First-principles data

* (10-4)-oriented monoclinic BiN2F3 surface (P21/m, monoclinic), top layer 3 F (out of BiN2F3), then BiN2 (out of BiN2F3) and BiN2F3: r²SCAN+rVV10 filled surface states above valence top 0.28 eV, empty surface states below conduction bottom 0.10 eV, tensile surface stress averaged over directions 0.0 N/m
* (10-10)-oriented hexagonal InFeO3 surface (P63/mmc, hexagonal), top layer FeO2, then In2O2: r²SCAN+U filled surface states above valence top 0.28 eV, empty surface states below conduction bottom 0.55 eV, tensile surface stress averaged over directions 1.5 N/m
* (01-18)-oriented calcite-type vanadium(III) borate surface, top layer O, then VBO: r²SCAN+U filled surface states above valence top 0.17 eV, tensile surface stress averaged over directions 0.1 N/m
* (20-1)-oriented monoclinic Bi2P4O13 surface (C2/c, monoclinic), top layer O, then O and 2 O: r²SCAN filled surface states above valence top 0.79 eV, empty surface states below conduction bottom 0.26 eV, tensile surface stress averaged over directions -0.4 N/m
* C3H5LiO4 (P21/c), (10-2) surface, ending in half a plane of H over LiO: r²SCAN+rVV10 filled surface states above valence top 0.52 eV, tensile surface stress averaged over directions 0.0 N/m
* (110)-oriented triclinic MgGe2O5 surface (P-1, triclinic), top layer O, then O, O and O: r²SCAN filled surface states above valence top 0.52 eV, empty surface states below conduction bottom 0.18 eV, tensile surface stress averaged over directions 2.3 N/m
* La4O4Se3 (Amm2), (100) surface, ending in half a plane of LaOSe over LaO: r²SCAN filled surface states above valence top 0.19 eV, empty surface states below conduction bottom 0.17 eV, tensile surface stress averaged over directions 0.1 N/m
* (101)-oriented olivine MgLiAsO4 surface, top layer half a plane of Li, then 2 O: r²SCAN filled surface states above valence top 0.37 eV, tensile surface stress averaged over directions -0.5 N/m
* (102)-oriented tetragonal PdSi3P4 surface (I-42m, tetragonal), top layer PdSi3P4, then PdSi3P4: r²SCAN filled surface states above valence top 0.46 eV, tensile surface stress averaged over directions 1.0 N/m
* (10-12)-oriented trigonal CrYSeO6 surface (P-31c, trigonal), top layer O, then 2 O, O, CrSe and 2 O: r²SCAN+U filled surface states above valence top 1.18 eV, empty surface states below conduction bottom 0.41 eV, tensile surface stress averaged over directions 1.3 N/m
* (110)-oriented monoclinic MnMgSi2O6 surface (C2/c, monoclinic), top layer O, then Mn: r²SCAN+U filled surface states above valence top 0.37 eV, tensile surface stress averaged over directions 2.1 N/m
* (11-1)-oriented monoclinic Ga2BaSi2O8 surface (C2/c, monoclinic), top layer GaSi, then 2 O: r²SCAN filled surface states above valence top 1.42 eV, tensile surface stress averaged over directions -0.1 N/m
* (010)-oriented orthorhombic UFeSe3 surface (Cmcm, orthorhombic), top layer half a plane of Fe, then Se: r²SCAN filled surface states above valence top 0.10 eV, tensile surface stress averaged over directions -1.9 N/m
* (001)-oriented triclinic W4Gd2O15 surface (P-1, triclinic), top layer 2 O, then 2 W: r²SCAN filled surface states above valence top 0.47 eV, tensile surface stress averaged over directions 1.6 N/m
* NaHoGeO4 (Pnma), (010) surface, ending in half a plane of Na over O: r²SCAN (remark: 4f levels left out) filled surface states above valence top 0.55 eV, tensile surface stress averaged over directions 0.3 N/m
* Ba2SnS3F2 (Pnma), (111) surface, ending in half a plane of S over half a plane of S, half a plane of Sn, half a plane of S and Sn: r²SCAN filled surface states above valence top 0.37 eV, empty surface states below conduction bottom 0.12 eV, tensile surface stress averaged over directions 0.4 N/m
* orthorhombic cesium tribromocuprate(II) (CsCuBr3) (C2221, orthorhombic), (011) surface, top layer Br, then Cu (out of CuBr), half a plane of Br, Br (out of CuBr) and Br: r²SCAN+rVV10 filled surface states above valence top 0.13 eV, empty surface states below conduction bottom 0.17 eV, tensile surface stress averaged over directions 0.2 N/m
* (01-12)-oriented trigonal Ru2CaBa3O9 surface (P-3m1, trigonal), top layer half a plane of O, then BaRu: r²SCAN filled surface states above valence top 0.85 eV, tensile surface stress averaged over directions 0.3 N/m
* (001)-oriented tetragonal AlMg2AgTe4 surface (I-42m, tetragonal), top layer half a plane of Mg, then 2 Te: r²SCAN+rVV10 filled surface states above valence top 0.48 eV, tensile surface stress averaged over directions 0.1 N/m
* orthorhombic BT4 (BaTi4O9) (Pmmn, orthorhombic), (011) surface, top layer BaO, then O: r²SCAN filled surface states above valence top 0.20 eV, tensile surface stress averaged over directions 1.0 N/m
* (010)-oriented orthorhombic CsOH·2H2O surface (Pca21, orthorhombic), top layer O, then H: r²SCAN filled surface states above valence top 0.43 eV, empty surface states below conduction bottom 0.18 eV, tensile surface stress averaged over directions 0.1 N/m
* Rb4B9S9 (P-1), (001) surface, ending in Rb over S: r²SCAN filled surface states above valence top 0.12 eV, tensile surface stress averaged over directions -0.1 N/m
* (10-10)-oriented hexagonal AgLa3SiS7 surface (P63, hexagonal), top layer S, then S and La: r²SCAN filled surface states above valence top 0.28 eV, tensile surface stress averaged over directions 0.4 N/m
* (10-11)-oriented hexagonal RhAlO3 surface (P63/mmc, hexagonal), top layer half a plane of Rh, then 2 O: r²SCAN filled surface states above valence top 0.26 eV, empty surface states below conduction bottom 1.01 eV, tensile surface stress averaged over directions 0.3 N/m